First-principles data

LiSr4B3N6 in Im-3m, neutral Sr vacancy, 28-atom cell by r2SCAN+D3(BJ)-ATM → net spin moment of the cell 1.923 μB, largest spin moment on one atom 0.110 μB
triclinic CrF5SZn in P1, no. 1, neutral oxygen interstitial defect (O_i), cell size N_atoms = 32 by PBEsol → net spin moment of the cell 12 μB, largest spin moment on one atom 2.489 μB
rhombohedral BiKLi6O6 in R-3m, no. 166, silicon replacing bismuth (Si_Bi), substituted fraction x = 1/4 by AM05 → net spin moment of the cell 1 μB, largest spin moment on one atom 0.142 μB
t-lanthanum orthovanadate, strontium replacing vanadium (Sr_V), substituted fraction x = 1/6 by r2SCAN+D3(BJ) → net spin moment of the cell 3 μB, largest spin moment on one atom 0.912 μB
cubic Ba2CrNbO6 in Fm-3m, no. 225, scandium replacing chromium (Sc_Cr), substituted fraction x = 1/4 by rVV10 (remark: not the ground state) → net spin moment of the cell 9 μB, largest spin moment on one atom 2.654 μB
Rb4Zn2PbSn in Amm2, neutral Rb vacancy (site 1 of 2), 32-atom cell by r²SCAN (remark: doubtful: the moment doesn't fit the electron count, so bands are partly filled on this k-mesh) → net spin moment of the cell 0.750 μB, largest spin moment on one atom 0.086 μB
β-diarsenic tritelluride, tantalum replacing arsenic (Ta_As), substituted fraction x = 1/14 by r2SCAN+D3(BJ)-ATM → net spin moment of the cell 2 μB, largest spin moment on one atom 0.909 μB
c-Zr3N4 in I-43d, Fe substituting for Zr, 1 in 12 by r²SCAN (remark: doubtful: the moment doesn't fit the electron count, so bands are partly filled on this k-mesh) → net spin moment of the cell 4.146 μB, largest spin moment on one atom 3.314 μB
monoclinic trilithium tantalate in P2/c, no. 13, platinum replacing lithium (Pt_Li) (site 3 of 3), substituted fraction x = 1/12 by PBEsol+SOC → net spin moment of the cell 0.979 μB, largest spin moment on one atom 0.568 μB, largest orbital moment on one atom, in size 0.162 μB
zinc-blende ZnO, arsenic replacing oxygen (As_O), substituted fraction x = 1/16 by BLYP+D3 → net spin moment of the cell 1 μB, largest spin moment on one atom 0.424 μB
InGaZnO4 in R3m, Ca substituting for Ga, 1 in 7 by r²SCAN (remark: doubtful: the moment doesn't fit the electron count, so bands are partly filled on this k-mesh) → net spin moment of the cell 0.556 μB, largest spin moment on one atom 0.059 μB
h-boron nitride, cobalt replacing boron (Co_B), substituted fraction x = 1/24 by optB86b-vdW+U → net spin moment of the cell 2 μB, largest spin moment on one atom 1.998 μB
hexagonal InGaO3 in P63/mmc, As substituting for O (4-fold site), 1 in 18 by v2-sregTM → net spin moment of the cell 1.001 μB, largest spin moment on one atom 0.310 μB
monoclinic Hf3O8Sn in P2, no. 3, indium replacing hafnium (In_Hf) (site 1 of 3), substituted fraction x = 1/6 by r²SCAN → net spin moment of the cell 1 μB, largest spin moment on one atom 0.142 μB
Mg2CdS2Se in Cmc21, Au substituting for Mg, 1 in 12 by TASK → net spin moment of the cell 0.993 μB, largest spin moment on one atom 0.294 μB
hexagonal barium nickel trioxide in P6_3mc, no. 186, zirconium replacing barium (Zr_Ba), substituted fraction x = 1/6 by TASK → net spin moment of the cell 1.989 μB, largest spin moment on one atom 0.613 μB